At the r²SCAN+D3(BJ) level, C₆H₈N₂O₂ in P2₁/c, No. 14 (at 4 GPa) shows a maximum first-shell bond length around nitrogen of 1.364 angstrom and a volume strain εV of -14.51 %.
At the HSE06 level, As₃Ga₅NP in Cm, No. 8 (at 6 GPa) shows a maximum first-shell bond length around nitrogen of 2.102 angstrom and a volume strain εV of -5.840 %.
According to HSE06+D3, C2H7N3O2 in P-1 (at 2 GPa) has a maximum first-shell bond length around nitrogen of 1.442 angstrom and a volume strain εV of -6.871 %.
At the HSE06+D3 level, C₉H₉NO₂ in P1̄, No. 2 (-2.4% biaxial strain in the (001) plane) shows a maximum first-shell bond length around nitrogen of 1.024 angstrom and an ε⊥ (normal to the (001) plane) of 2.596 %.
According to r2SCAN, N₄Ti₇Zr in Amm2, No. 38 (+2.4% uniaxial strain along [100]) has a maximum first-shell bond length around nitrogen of 2.227 angstrom and a mean lateral strain ε_lat of -0.519 %.
According to PBEsol, orthorhombic CKNS (+1% uniaxial strain along [100]) has a maximum first-shell bond length around nitrogen of 1.193 angstrom and a mean lateral strain ε_lat of -0.299 %.
According to r²SCAN+D3(BJ), C₄H₄N₆S₂ in C2/c, No. 15 (at 2 GPa) has a maximum first-shell bond length around nitrogen of 1.363 angstrom and a volume strain εV of -9.960 %.
At the HSE06 level, beta-NaFeO2-type MgN₂Si (+1.6% uniaxial strain along [001]) shows a maximum first-shell bond length around nitrogen of 1.754 angstrom and a mean lateral strain ε_lat of -0.314 %.
According to HSE06+D3, CBrN in Pmmn (-1.6% biaxial strain in the (010) plane) has a maximum first-shell bond length around nitrogen of 1.156 angstrom and an ε⊥ (normal to the (010) plane) of 1.424 %.
According to HSE06, Ba2Sr4N3H3 in C2/m (+0.5% biaxial strain in the (010) plane) has a maximum first-shell bond length around nitrogen of 2.696 angstrom and an ε⊥ (normal to the (010) plane) of -0.228 %.
At the PBEsol level, Hf3Zr2CrN6 in P2/m (+2% uniaxial strain along [100]) shows a maximum first-shell bond length around nitrogen of 2.333 angstrom and a mean lateral strain ε_lat of -0.488 %.
At the r²SCAN+D3(BJ) level, C₁₂H₁₂N₂Te₂ in P1̄, No. 2 (at 2 GPa) shows a maximum first-shell bond length around nitrogen of 1.338 angstrom and a volume strain εV of -11.20 %.
At the r2SCAN level, Hf₃N₄Zr₂ in C2/m, No. 12 (-2.4% biaxial strain in the (001) plane) shows a maximum first-shell bond length around nitrogen of 2.423 angstrom and an ε⊥ (normal to the (001) plane) of 1.885 %.
According to r²SCAN+D3(BJ), C₈H₈BrNO₂ in P2₁, No. 4 (at 4 GPa) has a maximum first-shell bond length around nitrogen of 1.013 angstrom and a volume strain εV of -16.30 %.
At the HSE06+D3 level, PN2Cl5 in P1 (at 1.5 GPa) shows a maximum first-shell bond length around nitrogen of 1.102 angstrom and a volume strain εV of -17.95 %.
According to r²SCAN+D3(BJ), C₂N₂O₆S₂ in C2/c, No. 15 (at 3 GPa) has a maximum first-shell bond length around nitrogen of 1.278 angstrom and a volume strain εV of -12.08 %.
At the r²SCAN+D3(BJ) level, C₁₀H₁₂Cl₂AgN₄O₂ in P1̄, No. 2 (at 3 GPa) shows a maximum first-shell bond length around nitrogen of 1.334 angstrom and a volume strain εV of -12.26 %.
According to r²SCAN+D3(BJ), C₄H₄N₈ in P2₁/c, No. 14 (at 6 GPa) has a maximum first-shell bond length around nitrogen of 1.364 angstrom and a volume strain εV of -18.79 %.
According to HSE06+D3, CH₇N₇O₄ in Pc, No. 7 (at 1.5 GPa) has a maximum first-shell bond length around nitrogen of 1.359 angstrom and a volume strain εV of -6.732 %.
According to HSE06+D3, C5H4N2O3S2 in P-1 (at 4 GPa) has a maximum first-shell bond length around nitrogen of 1.023 angstrom and a volume strain εV of -14.47 %.
According to r²SCAN+D3(BJ), C2N2S in Pbca (+2% biaxial strain in the (100) plane) has a maximum first-shell bond length around nitrogen of 1.157 angstrom and an ε⊥ (normal to the (100) plane) of -1.384 %.
At the HSE06+D3 level, C₃H₅N₉ in P1̄, No. 2 (+2% biaxial strain in the (001) plane) shows a maximum first-shell bond length around nitrogen of 1.438 angstrom and an ε⊥ (normal to the (001) plane) of -1.731 %.
At the r2SCAN level, Hf₄N₄O₆TiZr in Cm, No. 8 (at 6 GPa) shows a maximum first-shell bond length around nitrogen of 2.197 angstrom and a volume strain εV of -2.908 %.
According to r2SCAN, AlNZr₃ in Cmcm, No. 63 (+3% uniaxial strain along [010]) has a maximum first-shell bond length around nitrogen of 2.296 angstrom and a mean lateral strain ε_lat of -0.758 %.